Simulation summary

Rb2PBr5 (space group I4mm) by BLYP+D3(BJ) => E_f -1.55 eV per atom